{"formula": "La2Cu2O2TeS", "sg": "P4mm", "case": "F on Te's site", "xc": "r2SCAN with HSE06 band edges", "0–0 transition energy for electron capture starting from charge state +1 [eV]": 1.46, "lattice relaxation energy for electron capture by the +1 charge state [eV]": 1.00, "mean phonon energy Eph for capture of an electron by the +1 charge state [meV]": 10, "lower limit of the Huang-Rhys parameter for electron capture at q = +1": 100.7, "classical nonradiative multiphonon (NMP) barrier for electron capture in charge state +1 [eV]": 0.05}